* zirconium molybdenum silicide (ZrMoSi2) (Pmm2, #25): SCAN E_form -0.31 eV atom⁻¹
* Ni-Ti compound NiTi (R-3m, #166): DFT (r2SCAN) (remark: doubtful: it relaxed to a cell whose proportions differ from the given one's by over 8%) E_form -0.07 eV atom⁻¹; vs experiment: NiTi (phase not stated): formation enthalpy -67.8 kJ/mol (298 K)
* MnPO4 (Pnma, #62): PBE+U E_form -2.45 eV atom⁻¹
* yttrium scandium aluminum oxide (Y2ScAlO6) (P4/mmm, #123): SevenNet-l3i5 (machine-learned potential) E_form -3.10 eV atom⁻¹
* OsSe2 (Pa-3): LAK E_form -0.19 eV atom⁻¹; vs experiment: formation enthalpy -120.1 kJ/mol (cubic, 298 K)
* Lu-Mn-Zn compound Lu8MnZn3 (P63mc, #186): DFT-PBE E_form -0.14 eV atom⁻¹
* tungsten molybdenum nitride (WMoN2) (P-3m1, #164): PET-OMAD-S (machine-learned potential) E_form -0.51 eV atom⁻¹
* In5P3AsSb (R3m, #160): PET-OMAD-S (machine-learned potential) E_form -0.15 eV atom⁻¹
* orthorhombic CsAgCl2: DFT (LDA) (remark: doubtful: it includes the strain energy of another functional's geometry) E_form -1.37 eV atom⁻¹
* CsCdAs3O6 (R3, #146): MACE-MPA-0+D3(BJ) (machine-learned potential) E_form -1.41 eV atom⁻¹
* lanthanum palladium iridium germanide (La2Pd3IrGe4) (P4mm, #99): DFT-PBE E_form -0.84 eV atom⁻¹
* niobium sulfide (Nb2S5) (P2/m, #10): DFT-PBE E_form -0.61 eV atom⁻¹
* GeBiSbS4 (R3m): r2SCAN+rVV10 E_form -0.32 eV atom⁻¹
* lead zinc oxide (PbZnO2) (Pmma, #51): rVV10 E_form -1.18 eV atom⁻¹
* ReMoSSe3 (P3m1, #156): DFT-PBE (remark: doubtful: it includes the strain energy of another functional's geometry) E_form -0.40 eV atom⁻¹
* Ge2O3 (Cmcm): DFT-PBE (remark: doubtful: it includes the strain energy of another functional's geometry) E_form -1.29 eV atom⁻¹